{"formula": "wurtzite GaN with Nd on 4.17% of the cation sites", "case": "stress-free, one quasi-random Ga46Nd2N48 cell", "xc": "DFT-LDA", "remark": "not checked against measurements", "static permittivity perpendicular to c (at fixed strain)": 10.24, "static permittivity along c (at fixed strain)": 11.34}
{"formula": "wurtzite GaN containing 16.7 at.% lanthanum relative to total cations", "case": "(0001) layer biaxially strained by 0%, one Ga40La8N48 quasirandom cell, no configurational averaging", "xc": "GGA-PBEsol", "remark": "not checked against measurements", "static permittivity perpendicular to c (at fixed strain)": 13.45, "static permittivity along c (at fixed strain)": 15.40}
{"formula": "wurtzite Al0.83Sc0.17N containing 2.08 at.% yttrium relative to total cations", "case": "no applied stress, one SQS realization with cell contents Al39Sc8YN48", "xc": "DFT-LDA", "static permittivity perpendicular to c (at fixed strain)": 9.13, "static permittivity along c (at fixed strain)": 11.52}
{"formula": "(Li, In)-codoped w-ZnO with Li on 16.7% and In on 16.7% of cation sites", "case": "no applied stress, one SQS realization with cell contents Zn32Li8In8O48", "xc": "GGA-PBEsol", "remark": "not checked against measurements; the gap is narrow, which makes responses unsure", "static permittivity perpendicular to c (at fixed strain)": 11.27, "static permittivity along c (at fixed strain)": 14.83}
{"formula": "(Ca, Ta)-codoped w-GaN with Ca on 16.7% and Ta on 8.33% of cation sites", "case": "no applied stress, one SQS realization with cell contents Ga36Ca8Ta4N48", "xc": "r²SCAN", "remark": "not checked against measurements", "static permittivity perpendicular to c (at fixed strain)": 11.06, "static permittivity along c (at fixed strain)": 12.61}
{"formula": "(Ca, Ti)-codoped w-GaN with Ca on 8.33% and Ti on 8.33% of cation sites", "case": "(0001) layer biaxially strained by +2%, one Ga40Ca4Ti4N48 quasirandom cell, no configurational averaging", "xc": "DFT-LDA", "remark": "not checked against measurements", "static permittivity perpendicular to c (at fixed strain)": 11.64, "static permittivity along c (at fixed strain)": 13.78}
{"formula": "wurtzite Ga0.75Sc0.25N containing 4.17 at.% yttrium relative to total cations", "case": "no applied stress, one SQS realization with cell contents Ga34Sc12Y2N48", "xc": "GGA-PBEsol", "remark": "not checked against measurements", "static permittivity perpendicular to c (at fixed strain)": 11.27, "static permittivity along c (at fixed strain)": 13.86}
{"formula": "(Ca, Ge)-codoped w-AlN with Ca on 4.17% and Ge on 4.17% of cation sites", "case": "no applied stress, one SQS realization with cell contents Al44Ca2Ge2N48", "xc": "r²SCAN+rVV10", "static permittivity perpendicular to c (at fixed strain)": 8.04, "static permittivity along c (at fixed strain)": 9.48}